r2SCAN gives the (311) surface of Cs2PbO3 in Cmcm a surface energy γ of 0.36 J m-2.
r2SCAN gives Au2O3Si in #63 a magnetization M of 0.00 μB per atom.
r²SCAN+U predicts that AsCr2O8Y in #8 has a cell volume per atom of 13.5 Å³/atom.
r2SCAN predicts that In2F3 in C2/m has a cell volume per atom of 18.0 Å³/atom.